amorphous phase of In-Ga-Zn-O with 2:1:1 cation stoichiometry, In atom (bonded to 5 O; to 6 O without the defect; 2.82 Å from the defect) at interstitial H (charge +1; as a hydroxyl; nearest metals Zn at 2.5 Å, In at 2.7 Å, In at 2.8 Å, In at 3.2 Å and In at 3.2 Å); r2SCAN (remark: such values missed their lab check, which had only other elements; a learned potential made the glass; the sign means little, as η is near 1); indium-115 quadrupolar coupling C_Q: 257 MHz; EFG asymmetry parameter η: 0.97